Computed values

* K3Tl(SeO3)2 (P-3): DFT-HSE06 cell volume per atom 20.0 Å3/atom